Simulation summary

## Fe4O12SrY3 (Pm)
r2SCAN+U results
maximum ρλ over the transport axes: 250 ×10⁻¹⁶ Ω m²
charge-current spin polarization Pj: 3 %

## Ga2GeNi5 (I4/mmm)
r²SCAN results
maximum ρλ over the transport axes: 13.9 ×10⁻¹⁶ Ω m²

## FeNi2Ta (P4/mmm)
r²SCAN results
maximum ρλ over the transport axes: 17.4 ×10⁻¹⁶ Ω m²
charge-current spin polarization Pj: -50 %

## LiPd2Au5 (I4/mmm)
r²SCAN results
maximum ρλ over the transport axes: 13.3 ×10⁻¹⁶ Ω m²

## ZrCoRu2B (P4/mmm)
r²SCAN results
maximum ρλ over the transport axes: 20.0 ×10⁻¹⁶ Ω m²

## PtZr5 (P4/mmm)
r²SCAN results
maximum ρλ over the transport axes: 18.5 ×10⁻¹⁶ Ω m²

## CoMn3Nb2 (R-3m)
r²SCAN results
maximum ρλ over the transport axes: 24.9 ×10⁻¹⁶ Ω m²

## Mg3Pd4In4 (Immm)
r²SCAN results
maximum ρλ over the transport axes: 18.4 ×10⁻¹⁶ Ω m²